Computed values

When Ni2In-type BaF$_2$ is calculated with PBEsol, the energy relative to the fluorite structure is 117.0 meV/atom.
When Ta$_3$N [P-6m2, hexagonal] is calculated with r2SCAN, the formation energy is -0.49 eV/atom.
We ran PET-OMat-S (machine-learned potential) on Hf$_3$N [P6$_3$22, hexagonal] and found that its lowest optical phonon at the zone centre (negative if imaginary) is 84.61 cm⁻¹.
When Ta$_5$Ru [Cmmm, orthorhombic] is calculated with PBEsol, the volume is 16.8 Å³/atom.
When CsInS$_2$ [R-3m, rhombohedral] is calculated with vdW-DF2, the calculated band gap is 1.17 eV.
When SrN$_3$Cl [P2$_1$/m, monoclinic] is calculated with B3LYP+SOC, the shear modulus (Hill average) is 20.12 GPa, the Young's modulus (Hill average) is 51.49 GPa, the highest zone-centre vibration of the computed cell is 2154 cm⁻¹, the Poisson's ratio (Hill average) is 0.279, the longitudinal speed of sound in a polycrystal is 4.628 km/s and the transverse speed of sound in a polycrystal is 2.561 km/s.
We ran PBEsol on TiV3Ru4 [P4/mmm] and found that its volume is 13.3 Å³/atom.
When Zn$_2$CdGe$_3$As$_6$ [C2, monoclinic] is calculated with HSEsol, the volume is 22.9 Å³/atom.